Formula, Case, Functional, Remark, Result
w-AlN with 6.25% Zr and 2.08% compensating vacancies on the cation sublattice, "(0001) film, -2% biaxial strain, one Al44Zr3N48 SQS, lowest-barrier unconstrained switching path found, 48 f.u.", DFT (LDA), not checked against measurements, energy barrier for polarization reversal 81.9 meV per formula unit
bilayer of MoSiGeN4 (N-Si-N-Mo-N-Ge-N from the bottom) midway between AbBcBbA BaAcAaB and AbBcBbA CbBaBbC stacking, "site letters run upward through the stack, cations lowercase and anions uppercase", HSE06-D3(BJ) on r2SCAN+rVV10 geometries, "not checked against measurements; sensitive to the layer spacing, which this method didn't relax", E − E(AbBcBbA BaAcAaB) 50.04 meV per unit cell